First-principles data

At the MACE-MPA-0 (machine-learned potential) level, ordered In0.5GaAl0.5O3 (#146) (biaxially strained by +0.5% in the (0001) plane) shows a ΔE vs. the undeformed cell of 0.699 meV atom⁻¹ and an average in-plane stress (tensile positive) of 2.059 GPa.
According to non-SCC DFTB (tight binding), α-cristobalite SiO2 (P41212) (+3% biaxial strain in the (110) plane, other dimensions held) has a ΔE vs. the undeformed cell of 3.364 meV atom⁻¹ and an average in-plane stress (tensile positive) of 1.324 GPa.
According to MEAM (force field), CuCo5 (#187) (+3% biaxial (0001) strain at constant perpendicular cell length) has a ΔE vs. the undeformed cell of 26.07 meV atom⁻¹ and an average in-plane stress (tensile positive) of 11.39 GPa.
At the DFT-PBE level, YScSi2O7 (C2) (+0.5% biaxial strain in the (001) plane) shows a ΔE vs. the undeformed cell of 0.347 meV atom⁻¹ and an average in-plane stress (tensile positive) of 1.075 GPa.